r²SCAN predicts that defect-free fcc Cu (ideal tension perpendicular to (410), 0 K, in-plane lattice held, zero shear strain, minimum-size cell with no slip freedom) (remark: not checked against measurements) has an ideal strength in tension, taken as the highest normal stress of 25.0 GPa.
GGA-PBEsol gives cubic Ru (space group Fm-3m, No. 225) (pulled along [111] under a steady isostatic pressure of 8 GPa, otherwise free to deform, stress and strain zeroed after pressurization) (remark: not checked against measurements; in r2SCAN an instability sets in before the peak) an ideal tensile strength (first maximum of the true stress) of 61.3 GPa and an ε_eng at peak tensile stress of 20 %.
GGA-PBEsol predicts that an ordered alloy with Mn on 1 of 8 Ti sites in TiN (space group Fm-3m) (neutral Ti7MnN8 cell of symmetry Fm-3m, in tension along [100], other stresses relaxed) (remark: not checked against measurements; earlier instabilities weren't tested; the pure host has one before its peak) has an ideal tensile strength (first maximum of the true stress) of 30.2 GPa, an ε_eng at peak tensile stress of 16.2 % and a relative change in theoretical tensile strength σth vs. the pure host of -15.1 %.